DFT results

compound  space group  case  method  lowest optical phonon frequency at Γ (imaginary shown as negative) [cm-1]
ordered ZnSe₀.₅Te₀.₅  P3m1  -1% (112̄0) biaxial strain  Stillinger-Weber (force field)  75.94
La₂SSe₂  P6̄m2  -  PBE+D4  -76.11
AuNiSi₄  P4/mmm  -  DFT (PBE)  44.46
Ba2HgO3  C2/c  -  MACE-MPA-0 (machine-learned potential)  21.87
ordered SrZr₀.₅Hf₀.₅O₃  I4/m  -  DFT (PBE)  -82.50
TaZrN₂  P6̄m2  -2.25% strain along the [112̄0] axis, no transverse cell relaxation  PET-MAD-S 1.6 (machine-learned potential)  158.8
tetragonal AgI  -  +1.5% (001) biaxial strain  PBE+D3  -27.14
Al₄Ni₃Pt  R3  -  PET-OMat-S (machine-learned potential)  125.0
Sn₂N  I4₁/amd  -  PBE+D3(BJ)  -182.2
GaAl7P8  R3m  -  PET-MAD-S 1.6+D3(BJ) (machine-learned potential)  47.48
Mg2CdZnO4  Pm  +0.8% biaxial strain in the (001) plane  DFT (PBEsol)  77.80
NaTl-type AlLi  -  +0.75% (001) biaxial strain  DFT (PBEsol)  267.9